Simulation summary

beta-Si3N4, As replacing N (As_N), 3-fold Si-coordinated N site, mean distance 1.74 Å, total magnetic moment 1 μB for q = -1 and 0 μB for q = -2, metastable configuration for q = -1; DD-r2SCAN + one-dimensional multiphonon theory with HSE06 coupling (remark: one charge is never the lowest (negative U); depends on where the coupling is taken; such values missed their lab check badly, and real capture can be far faster); direct multiphonon electron capture cross-section at 300 K, charge state -1 1.6e-21 cm²
gas-phase dissociative ionization e⁻ + AlH2Ph → AlHPh + H⁺ + 2 e⁻; B2GP-PLYP-D3(BJ)//ωB97X-D3(BJ) (remark: not checked against measurements); 0 K thermochemical limit for the reaction 17.13 eV
isolated slab with 6 metal-atom layers built from bulk P42/nmc HfO2 in the (110) orientation, indexed in a 3.6 × 3.6 × 5.2 Å basis, double-sided replacement of oxygen with NH, 1 per side per 26 Å² cell; r2SCAN+rVV10 (remark: not checked against measurements; the film left that phase as it relaxed, and what it became depends on the search; sensitive to the arrangement of H); absolute difference in E_vac between the top and bottom surfaces 0.00 eV
gaseous TaH2Cl, name: chlorodihydridotantalum; binary-encounter-Bethe (BEB) theory on Hartree-Fock orbitals with an ωB97M-V threshold (remark: not checked against measurements; Hartree-Fock's electronic state may differ from DFT's); rate coefficient for ionization by electron impact (Maxwell–Boltzmann distribution, k_BT_e = 2 eV) 5.1e-16 m³/s; rate coefficient for ionization by electron impact (Maxwell–Boltzmann distribution, k_BT_e = 3 eV) 3.2e-15 m³/s; rate coefficient for ionization by electron impact (Maxwell–Boltzmann distribution, k_BT_e = 5 eV) 1.7e-14 m³/s; rate coefficient for ionization by electron impact (Maxwell–Boltzmann distribution, k_BT_e = 10 eV) 7.8e-14 m³/s